First-principles data

Q: What does LDA give for wurtzite carborundum (initial structure: wurtzite)?
A: The formation energy is -0.3 eV/atom.
When SiC (phase not stated) is measured, the formation enthalpy is -66.2 kJ/mol (298 K).